First-principles data

Mg2ZnSn3O6 (space group Fmm2) by optB86b-vdW+U (remark: doubtful: it includes the strain energy of another functional's geometry) -> energy of mixing from MgSnO2 and ZnSnO2 in the I4mm structure 6.724 meV/atom